Computed values

- wurtzite AlN with 16.7% Ca and 8.33% Ta on the cation sublattice, no applied stress, one SQS realization with cell contents Al$_{36}$Ca$_{8}$Ta$_{4}$N$_{48}$, uniformly poled (one domain): r²SCAN+rVV10 (remark: not checked against measurements) piezoelectric stress constant e33 1.65 C/m², piezoelectric stress constant e31 -0.54 C/m², piezoelectric stress constant e15 -0.40 C/m², effective piezoelectric stress coefficient e$_{31}$,f of a clamped film -1.29 C/m²
- Hf$_{0.5}$Zr$_{0.5}$O$_{2}$ in the polar orthorhombic Pca2_1 structure with Al replacing 6.25% and Ce replacing 3.12% of the cations, charge-balanced by vacancies on 1.56% of the O sites, fully relaxed, one Zr$_{15}$Hf$_{14}$Al$_{2}$CeO$_{63}$ special quasirandom structure (SQS), single-domain, x_1 along the long axis and x_3 along P, with P referenced to fluorite: LDA (remark: not checked against measurements) piezoelectric stress constant e33 -2.13 C/m², piezoelectric stress constant e31 -0.95 C/m², piezoelectric stress constant e32 -1.81 C/m², piezoelectric stress constant e15 -0.02 C/m², piezoelectric stress constant e24 0.97 C/m²
- ZrO$_{2}$ (polar orthorhombic, No. 29) doped with Ca and Ta on 3.12% and 6.25% of the cation sites respectively, fully relaxed, one Zr$_{29}$Ta$_{2}$CaO$_{64}$ special quasirandom structure (SQS), single-domain, x_1 along the long axis and x_3 along P, with P referenced to fluorite: r²SCAN+rVV10 (remark: not checked against measurements) piezoelectric stress constant e33 -1.62 C/m², piezoelectric stress constant e31 -1.75 C/m², piezoelectric stress constant e32 -1.85 C/m², piezoelectric stress constant e15 -0.24 C/m², piezoelectric stress constant e24 0.76 C/m²
- HfO$_{2}$ (polar orthorhombic, No. 29) doped with Ca and Mo on 6.25% and 6.25% of the cation sites respectively, fully relaxed, one Hf$_{28}$Ca$_{2}$Mo$_{2}$O$_{64}$ special quasirandom structure (SQS), single-domain, x_1 along the long axis and x_3 along P, with P referenced to fluorite: HSE06 (remark: not checked against measurements) piezoelectric stress constant e33 -1.75 C/m², piezoelectric stress constant e31 -3.17 C/m², piezoelectric stress constant e32 -1.97 C/m², piezoelectric stress constant e15 -0.46 C/m², piezoelectric stress constant e24 0.57 C/m²
- Mg-doped polar orthorhombic HfO$_{2}$ (Pca2₁) with Mg on 6.25% of cation sites and charge-compensating vacancies on 3.12% of O sites, (111) layer strained biaxially by +2%, random alloy modelled by a single Hf$_{30}$Mg$_{2}$O$_{62}$ SQS, no domain walls, long axis as 1 and polarization direction as 3, fluorite taken as the nonpolar reference: r²SCAN+rVV10 (remark: not checked against measurements) piezoelectric stress constant e33 -0.77 C/m², piezoelectric stress constant e31 -1.12 C/m², piezoelectric stress constant e32 -1.16 C/m², piezoelectric stress constant e15 0.02 C/m², piezoelectric stress constant e24 0.74 C/m²
- wurtzite Al0.67Sc0.33N with Be on 12.5% of the cation sites and compensating vacancies on 4.17% of the N sites, stress-free, one quasi-random Al26Sc16Be6N46 cell, single domain: r2SCAN (remark: not checked against measurements) piezoelectric stress constant e33 2.74 C/m², piezoelectric stress constant e31 -0.51 C/m², piezoelectric stress constant e15 -0.15 C/m², effective piezoelectric stress coefficient e$_{31}$,f of a clamped film -2.33 C/m²
- Ge-doped polar orthorhombic (Pca2_1) ZrO$_{2}$ with Ge on 6.25% of the cation sites and uncompensated vacancies on 3.12% of the O sites, fully relaxed, one Zr$_{30}$Ge$_{2}$O$_{62}$ special quasirandom structure (SQS), single-domain, x_1 along the long axis and x_3 along P, with P referenced to fluorite: r2SCAN (remark: not checked against measurements; functionals disagree widely) piezoelectric stress constant e33 -1.49 C/m²
- wurtzite-structure Al$_{0.67}$Sc$_{0.33}$N with 16.7% of its cation sites occupied by B, (0001) film, -2% biaxial strain, one Al$_{24}$Sc$_{16}$B$_{8}$N$_{48}$ SQS, single-domain: PBEsol (remark: not checked against measurements) piezoelectric stress constant e33 1.92 C/m², piezoelectric stress constant e31 -0.81 C/m², piezoelectric stress constant e15 -0.34 C/m², effective piezoelectric stress coefficient e$_{31}$,f of a clamped film -1.92 C/m²
- Pca2₁ Hf$_{0.75}$Zr$_{0.25}$O$_{2}$ with an uncompensated oxygen-vacancy concentration of 3.12% of the O sublattice, fully relaxed, one Hf$_{24}$Zr$_{8}$O$_{62}$ special quasirandom structure (SQS), single-domain, x_1 along the long axis and x_3 along P, with P referenced to fluorite: LDA (remark: not checked against measurements) piezoelectric stress constant e33 -1.90 C/m², piezoelectric stress constant e31 -1.16 C/m², piezoelectric stress constant e32 -1.43 C/m², piezoelectric stress constant e15 -0.15 C/m², piezoelectric stress constant e24 0.71 C/m²
- wurtzite-structure Al$_{0.67}$Sc$_{0.33}$N with 2.08% of its cation sites occupied by In, no applied stress, one SQS realization with cell contents Al$_{31}$Sc$_{16}$InN$_{48}$, uniformly poled (one domain): PBEsol (remark: not checked against measurements) piezoelectric stress constant e33 2.64 C/m², piezoelectric stress constant e31 -0.76 C/m², piezoelectric stress constant e15 -0.26 C/m², effective piezoelectric stress coefficient e$_{31}$,f of a clamped film -2.64 C/m²
- Dy-doped polar orthorhombic HfO$_{2}$ (Pca2₁) with Dy on 6.25% of cation sites and charge-compensating vacancies on 1.56% of O sites, fully relaxed, one Hf$_{30}$Dy$_{2}$O$_{63}$ special quasirandom structure (SQS), single-domain, x_1 along the long axis and x_3 along P, with P referenced to fluorite: LDA (remark: not checked against measurements) piezoelectric stress constant e33 -1.42 C/m², piezoelectric stress constant e31 -1.04 C/m², piezoelectric stress constant e32 -1.33 C/m², piezoelectric stress constant e15 -0.11 C/m², piezoelectric stress constant e24 0.68 C/m²
- wurtzite GaN with Si on 6.25% of the cation sites and compensating vacancies on 2.08% of the cation sites, stress-free, one quasi-random Ga44Si3N48 cell, single domain: r²SCAN+rVV10 (remark: not checked against measurements) piezoelectric stress constant e33 0.81 C/m², piezoelectric stress constant e31 -0.42 C/m², piezoelectric stress constant e15 -0.31 C/m², effective piezoelectric stress coefficient e$_{31}$,f of a clamped film -0.62 C/m²
- wurtzite ZnO with 8.33% Li and 8.33% Al on the cation sublattice, no applied stress, one SQS realization with cell contents Zn$_{40}$Li$_{4}$Al$_{4}$O$_{48}$, uniformly poled (one domain): r2SCAN (remark: not checked against measurements) piezoelectric stress constant e33 1.18 C/m², piezoelectric stress constant e31 -0.64 C/m², piezoelectric stress constant e15 -0.46 C/m², effective piezoelectric stress coefficient e$_{31}$,f of a clamped film -1.24 C/m²
- hexagonal wurtzite AlN containing indium on 8.33% of cation sites, arranged as whole columns along [0001], σ = 0, Al$_{44}$In$_{4}$N$_{48}$ supercell, monodomain: LDA (remark: not checked against measurements) piezoelectric stress constant e33 1.54 C/m², piezoelectric stress constant e31 -0.65 C/m², piezoelectric stress constant e15 -0.38 C/m², effective piezoelectric stress coefficient e$_{31}$,f of a clamped film -1.12 C/m²
- polar orthorhombic (Pca21) HfO2 with Al on 12.5% of the cation sites, Ce on 6.25% of the cation sites and compensating vacancies on 3.12% of the O sites, stress-free, one quasi-random Hf26Al4Ce2O62 cell, single domain, axis 1 the long one and 3 along the polarization as counted from fluorite: r²SCAN+rVV10 (remark: not checked against measurements) piezoelectric stress constant e33 -2.41 C/m², piezoelectric stress constant e31 -1.53 C/m², piezoelectric stress constant e32 -1.77 C/m², piezoelectric stress constant e15 -0.07 C/m², piezoelectric stress constant e24 0.63 C/m²
- wurtzite GaN with Y on 16.7% of the cation sites, (0001) film at +2% biaxial strain, one quasi-random Ga40Y8N48 cell, single domain: PBEsol (remark: not checked against measurements) piezoelectric stress constant e33 1.76 C/m², piezoelectric stress constant e31 -0.43 C/m², piezoelectric stress constant e15 -0.21 C/m², effective piezoelectric stress coefficient e$_{31}$,f of a clamped film -1.16 C/m²
- As-doped wurtzite AlN (4.17% anion substitution), σ = 0, Al$_{48}$N$_{46}$As$_{2}$ supercell, monodomain: HSE06 (remark: not checked against measurements) piezoelectric stress constant e33 1.44 C/m², piezoelectric stress constant e31 -0.51 C/m², piezoelectric stress constant e15 -0.30 C/m², effective piezoelectric stress coefficient e$_{31}$,f of a clamped film -0.90 C/m²
- wurtzite-structure AlN with 41.7% of its cation sites occupied by Gd, no applied stress, one SQS realization with cell contents Al$_{28}$Gd$_{20}$N$_{48}$, uniformly poled (one domain): r²SCAN+rVV10 (remark: not checked against measurements) piezoelectric stress constant e33 1.90 C/m², piezoelectric stress constant e31 -0.72 C/m², piezoelectric stress constant e15 -0.45 C/m², effective piezoelectric stress coefficient e$_{31}$,f of a clamped film -1.78 C/m²
- wurtzite polymorph of ZnO, ε$_{biax}$ = -3%, (0001) film, single ferroelectric domain: r2SCAN (remark: not checked against measurements) piezoelectric stress constant e33 0.95 C/m², piezoelectric stress constant e31 -0.85 C/m², piezoelectric stress constant e15 -0.63 C/m², effective piezoelectric stress coefficient e$_{31}$,f of a clamped film -1.27 C/m²
- polar orthorhombic (Pca21) ZrO2 with Gd on 6.25% of the cation sites and compensating vacancies on 1.56% of the O sites, (111) film at +2% biaxial strain, one quasi-random Zr30Gd2O63 cell, single domain, axis 1 the long one and 3 along the polarization as counted from fluorite: r²SCAN+rVV10 (remark: not checked against measurements; functionals disagree widely) piezoelectric stress constant e33 -0.73 C/m²
- Mn-doped polar orthorhombic HfO$_{2}$ (Pca2₁) with Mn on 3.12% of cation sites and charge-compensating vacancies on 1.56% of O sites, fully relaxed, one Hf$_{31}$MnO$_{63}$ special quasirandom structure (SQS), single-domain, x_1 along the long axis and x_3 along P, with P referenced to fluorite: HSE06 (remark: not checked against measurements) piezoelectric stress constant e33 -1.16 C/m², piezoelectric stress constant e31 -1.71 C/m², piezoelectric stress constant e32 -1.37 C/m², piezoelectric stress constant e15 -0.28 C/m², piezoelectric stress constant e24 0.51 C/m²
- o-HfO$_{2}$ (Pca21) with 6.25 cation % Y filled layer by layer into adjacent cation planes stacked along [001] and compensating vacancies at 1.56% of the O positions, stress-free Hf$_{30}$Y$_{2}$O$_{63}$ cell, monodomain, 1 = long axis, 3 = polarization direction with fluorite as the nonpolar reference: LDA (remark: not checked against measurements) piezoelectric stress constant e33 -1.45 C/m², piezoelectric stress constant e31 -1.06 C/m², piezoelectric stress constant e32 -1.40 C/m², piezoelectric stress constant e15 -0.09 C/m², piezoelectric stress constant e24 0.69 C/m²
- ZrO$_{2}$ (polar orthorhombic, No. 29) doped with Ga on 12.5% of cation sites and F on 6.25% of anion sites, fully relaxed, one Zr$_{28}$Ga$_{4}$O$_{60}$F$_{4}$ special quasirandom structure (SQS), single-domain, x_1 along the long axis and x_3 along P, with P referenced to fluorite: r²SCAN+rVV10 (remark: not checked against measurements; functionals disagree widely) piezoelectric stress constant e33 -1.55 C/m²
- wurtzite-structure Al$_{0.75}$Sc$_{0.25}$N with 16.7% of its cation sites occupied by Y, (0001) film, +2% biaxial strain, one Al$_{28}$Sc$_{12}$Y$_{8}$N$_{48}$ SQS, single-domain: LDA (remark: not checked against measurements) piezoelectric stress constant e33 3.57 C/m², piezoelectric stress constant e31 -0.83 C/m², piezoelectric stress constant e15 -0.18 C/m², effective piezoelectric stress coefficient e$_{31}$,f of a clamped film -3.99 C/m²
- Ce-doped wurtzite Zn$_{0.67}$Mg$_{0.33}$O with Ce on 2.08% of cation sites and charge-compensating vacancies on 2.08% of cation sites, no applied stress, one SQS realization with cell contents Zn$_{30}$Mg$_{16}$CeO$_{48}$, uniformly poled (one domain): r2SCAN (remark: not checked against measurements) piezoelectric stress constant e33 1.47 C/m², piezoelectric stress constant e31 -0.49 C/m², piezoelectric stress constant e15 -0.36 C/m², effective piezoelectric stress coefficient e$_{31}$,f of a clamped film -1.23 C/m²
- wurtzite GaN with Zn on 25% of the cation sites and Nb on 12.5% of the cation sites, stress-free, one quasi-random Ga30Zn12Nb6N48 cell, single domain: PBEsol (remark: not checked against measurements) piezoelectric stress constant e33 1.08 C/m², piezoelectric stress constant e31 -0.40 C/m², piezoelectric stress constant e15 -0.21 C/m², effective piezoelectric stress coefficient e$_{31}$,f of a clamped film -0.78 C/m²
- wurtzite AlN with 4.17% Sr and 4.17% Sn on the cation sublattice, no applied stress, one SQS realization with cell contents Al$_{44}$Sr$_{2}$Sn$_{2}$N$_{48}$, uniformly poled (one domain): HSE06 (remark: not checked against measurements) piezoelectric stress constant e33 1.55 C/m², piezoelectric stress constant e31 -0.56 C/m², piezoelectric stress constant e15 -0.37 C/m², effective piezoelectric stress coefficient e$_{31}$,f of a clamped film -1.06 C/m²
- wurtzite ZnO with Si on 2.08% of the cation sites and compensating vacancies on 2.08% of the cation sites, stress-free, one quasi-random Zn46SiO48 cell, single domain: LDA (remark: not checked against measurements) piezoelectric stress constant e33 1.28 C/m², piezoelectric stress constant e31 -0.69 C/m², piezoelectric stress constant e15 -0.52 C/m², effective piezoelectric stress coefficient e$_{31}$,f of a clamped film -1.33 C/m²
- HfO$_{2}$ (polar orthorhombic, No. 29) doped with V on 6.25% of cation sites and N on 3.12% of anion sites, fully relaxed, one Hf$_{30}$V$_{2}$O$_{62}$N$_{2}$ special quasirandom structure (SQS), single-domain, x_1 along the long axis and x_3 along P, with P referenced to fluorite: r2SCAN (remark: not checked against measurements) piezoelectric stress constant e33 -1.49 C/m², piezoelectric stress constant e31 -2.87 C/m², piezoelectric stress constant e32 -1.82 C/m², piezoelectric stress constant e15 -0.54 C/m², piezoelectric stress constant e24 0.59 C/m²
- Y-doped polar orthorhombic Hf$_{0.5}$Zr$_{0.5}$O$_{2}$ (Pca2₁) with Y on 6.25% of cation sites and charge-compensating vacancies on 1.56% of O sites, (001) layer strained biaxially by -3%, random alloy modelled by a single Hf$_{15}$Zr$_{15}$Y$_{2}$O$_{63}$ SQS, no domain walls, long axis as 1 and polarization direction as 3, fluorite taken as the nonpolar reference: PBEsol (remark: not checked against measurements; functionals disagree widely) piezoelectric stress constant e33 -0.51 C/m²
- polar orthorhombic (Pca21) HfO$_{2}$ with Ce on 6.25% of the cation sites, fully relaxed, one Hf$_{30}$Ce$_{2}$O$_{64}$ special quasirandom structure (SQS), single-domain, x_1 along the long axis and x_3 along P, with P referenced to fluorite: r2SCAN (remark: not checked against measurements) piezoelectric stress constant e33 -1.35 C/m², piezoelectric stress constant e31 -1.81 C/m², piezoelectric stress constant e32 -1.47 C/m², piezoelectric stress constant e15 -0.26 C/m², piezoelectric stress constant e24 0.63 C/m²
- polar orthorhombic (Pca21) Hf$_{0.5}$Zr$_{0.5}$O$_{2}$ with Ce on 6.25% of the cation sites, (111) layer strained biaxially by -2%, random alloy modelled by a single Hf$_{15}$Zr$_{15}$Ce$_{2}$O$_{64}$ SQS, no domain walls, long axis as 1 and polarization direction as 3, fluorite taken as the nonpolar reference: r2SCAN (remark: not checked against measurements) piezoelectric stress constant e33 -1.73 C/m², piezoelectric stress constant e31 -1.39 C/m², piezoelectric stress constant e32 -1.69 C/m², piezoelectric stress constant e15 -0.15 C/m², piezoelectric stress constant e24 0.75 C/m²